Computed values

Q: What does r2SCAN+rVV10 give for AgF7Ru in P21/c, no. 14?
A: The hole density of states mass is 5.8 m_e, the effective density of valence states at 300 K is 3.5e+20 per cm³ and the distance to the next valence band of its spin is 0.00 eV.

Task: estimate the r2SCAN+rVV10 result for HfS3 in Cmcm, no. 63.
Answer: hole density of states mass 1.3 m_e, effective density of valence states at 300 K 3.8e+19 per cm³ and distance to the next valence band 0.17 eV